Simulation summary

Crystal  Case  Theory  Remark  Segregation energy ΔE_seg from a bulk Si substitutional site (negative if bound) [eV]
Cu substituting for Si at the Σ5 (310)[001] symmetric tilt grain boundary in diamond-cubic Si  substituting for Si 0.9 Å from the boundary plane, charge 0, one solute atom per 0.94 nm²  DFT (r2SCAN)  not checked against measurements  -0.46